We ran r2SCAN on Gd2CrNiSi4 (Pmmn, no. 59) and found that its atomic volume is 17 Å3/atom.
We ran r²SCAN+U on Ni2Ga2O5 (P222_1, no. 17) and found that its enthalpy of formation is -1.8 eV atom⁻¹.
When Mn3VO4 (Cmmm, no. 65) is calculated with r²SCAN+U, the bulk elastic modulus is 167 GPa.
When V3NiSb5 (P2_1, no. 4) is calculated with r²SCAN+rVV10, the maximum magnetic moment on an individual atom is 2.12 Bohr magnetons, the net magnetization is 0.00 T, the magnitude of the spin polarisation P at the Fermi energy is 0.00 % and the E(lowest non-FM order) − E(FM) is -192 meV per magnetic atom.
We ran r2SCAN on Li4IrO4 (C2/m, no. 12) and found that its bulk elastic modulus is 71 GPa.
We ran r2SCAN on the (001) surface of Ti4Co2Pd3Sn4 (P42/nmc) and found that its surface formation energy is 1.5 J m⁻².
When CrVO3 (P1, no. 1) is calculated with r²SCAN+U, the enthalpy of formation is -2.4 eV atom⁻¹.
We ran HSE06 on CsAsO3 (Pbcm, no. 57) and found that its computed E_gap is 5.1 eV.
When BiSi2O4 (C2, no. 5) is calculated with r²SCAN+rVV10 (remark: the magnetic order is undecided), the net magnetization is 0.01 T, the magnitude of the spin polarisation P at the Fermi energy is 6 % and the E(lowest non-FM order) − E(FM) is 0.0 meV per magnetic atom.
We ran r²SCAN+rVV10 on CsRb3CaCr3Br6Cl6 (R-3, no. 148) and found that its magnetization M is 0.6 Bohr magnetons per atom.
We ran r²SCAN+rVV10 on La2SbO5 (Pnma, no. 62) and found that its magnetization M is 0.0 Bohr magnetons per atom.
We ran r²SCAN+U+rVV10 on MnGeTeO6 (P312, no. 149) and found that its ρ is 5.93 g/cm^3 and its E_hull (compound itself excluded from the hull) is 15 meV/atom.